{"compound": "low quartz (silicon dioxide)", "system": "N(O)–P(Si) center, charge +1, spin 1/2, about C1 symmetry, nucleus: O with 2 Si at 1.60 to 1.62 Å, 2.69 Å from the atom with the most spin", "method": "DD-PBE0 on HSE06 geometries", "isotropic ¹⁷O HFCC [MHz]": -3.44, "¹⁷O dipolar hyperfine coupling T (A∥ = a_iso + 2T) [MHz]": -5.66, "¹⁷O quadrupole coupling constant [MHz]": -5.54, "Voronoi atomic spin population ρ [electrons]": 0.028}
{"compound": "TiSi₂ (titanium disilicide)", "space_group": "Cmcm, #63", "system": "Oᵢ, at 1 bar O₂, assuming no compound formation", "method": "r²SCAN", "remark": "not checked against measurements; beyond the dilute limit, so only a formal value", "log10 of the equilibrium concentration of dissolved O in atoms per host atom at 100 °C": 3.8, "log10 of the equilibrium concentration of dissolved O in atoms per host atom at 400 °C": -0.1, "log10 of the equilibrium concentration of dissolved O in atoms per host atom at 800 °C": -1.9}
{"compound": "clean Cu(111)", "system": "reaction PhSH → SH* + C6H5* (PhSH = benzenethiol), at a gas pressure of 10 Pa, in a 0.88 nm² simulation cell", "method": "transition-state theory on rev-vdW-DF2//r2SCAN+rVV10", "remark": "this method missed its lab check on sticking probabilities; with estimated vibrations", "base-10 logarithm of the unimolecular rate constant from the adsorbed state in s⁻¹ at 250 °C": 3.2}
{"compound": "substrate-free HfO₂ film with a thickness of 4 cation layers, cut parallel to the (010) plane of the polar Pca21 crystal", "system": "bulk P ∥ c, clean slab", "method": "LDA on r2SCAN+rVV10 geometries", "remark": "not checked against measurements; it may have no barrier to the lower form; only metastable", "γ_surf (mean of both faces) [J/m^2]": 2.12, "energy with respect to the bulk monoclinic (P21/c) phase [meV per cation]": 918.0, "magnitude of the vacuum-level step across the film [eV]": 0.00}
{"compound": "gas-phase reaction HfCl4(NCMe) → HfCl4 + MeCN", "system": "NCMe: acetonitrile", "method": "PBE0-D3(BJ)", "initial-state Hf-N bond length for the ligand that is lost [Å]": 2.360, "total Mayer-Wiberg bond order to the leaving ligand": 0.33, "relaxed force constant (1/compliance constant) of the scissile bond [N/m]": 79, "q_Bader(LG), reactant (LG = leaving group) [e]": 0.05, "unrelaxed electronic dissociation energy [kJ/mol]": 103}
{"compound": "perovskite SrTiO3 with 1 Zr for Ti in 4 formula units", "system": "(001) film at +1% biaxial strain, space group P1, pseudocubic axes a ≤ b, single domain at 0 K and fixed strain", "method": "r2SCAN+rVV10 with PBEsol's Born charges and ε∞", "remark": "this method missed its lab check; for one orientation of the dopants; seems to include a switch that may be irreversible; the cell is polar, so this may be a frozen ferroelectric's response; omits the quantum motion that keeps real SrTiO3 non-polar", "effective dielectric constant perpendicular to the film plane over a ±1 MV/cm field range": 175, "polarisation response to a 1 MV/cm field normal to the film, in the less polarisable sense [μC/cm²]": 4.10, "out-of-plane W_st at 1 MV/cm (stiffer field polarity) [J/cm³]": 1.98}
{"compound": "amorphous InGaZnO4 of low density (4.75 g/cm³)", "system": "Ga atom (bonded to 4 O at 1.83 to 1.88 Å) (the higher in coupling of 2 such), defect-free, quenched sample 3", "method": "r2SCAN with semicore states", "remark": "such values missed their lab check; a learned potential made the glass; the sign means little, as η is near 1", "nuclear quadrupole coupling constant C_Q of ⁷¹Ga [MHz]": -18.5}
{"compound": "4H-carborundum", "system": "Co(Si), 4H, Si(h) site, charge state -2, 3 unpaired electrons", "method": "HSE", "remark": "from a small supercell, whose images affect the defect strongly", "minimum principal value of the onsite force-constant tensor Φ_ii of the cobalt atom [eV/Å²]": 15.4, "on-site force constant of Co along the intermediate principal axis [eV/Å²]": 15.7, "on-site force constant of Co along the stiffest direction [eV/Å²]": 15.7}